Sr2ZnTe2F2 (P-4m2), +2.4% biaxial strain parallel to (100) by TM → mean in-plane stress, positive in tension 2.292 GPa
RbScGeCl6 (P312), (10-10)-plane biaxial strain: -2.25%, cell clamped out of plane by PBEsol → mean in-plane stress, positive in tension -0.861 GPa
AuInTe2 (P1), (001)-plane biaxial strain: +1.6%, cell clamped out of plane by MS0 → mean in-plane stress, positive in tension 0.817 GPa
Sn4Ge7Si (P3m1), -3% biaxial strain in the (0001) plane, other dimensions held by r²SCAN → mean in-plane stress, positive in tension -4.843 GPa
InGa3As2Sb2 (R3m), -1.5% biaxial strain in the (11-20) plane by r2SCAN0+SOC → mean in-plane stress, positive in tension -2.184 GPa
InGa5Bi6 (P3m1), -2% biaxial strain parallel to (0001) by PBEsol → mean in-plane stress, positive in tension -1.652 GPa
boron nitride (Fmm2), -2% biaxial strain parallel to (010) by rev-vdW-DF2 → mean in-plane stress, positive in tension -23.82 GPa
SrW2O6 (C2/m), (001)-plane biaxial strain: -1.5%, cell clamped out of plane by r²SCAN → mean in-plane stress, positive in tension -5.634 GPa
MgGeO3 (P21/m), +3.6% biaxial strain in the (001) plane by LDA → mean in-plane stress, positive in tension 9.059 GPa
SrCa4O5 (C2/m), (001)-plane biaxial strain: +1.6%, cell clamped out of plane by PBEsol → mean in-plane stress, positive in tension 3.921 GPa
ZrW2S5Se (Cm), +2.25% biaxial strain parallel to (001) by rev-vdW-DF2 → mean in-plane stress, positive in tension 2.405 GPa
La2FeAlO6 (I4/m), (001)-plane biaxial strain: +3%, cell clamped out of plane by PBEsol (remark: not the ground state) → mean in-plane stress, positive in tension 10.21 GPa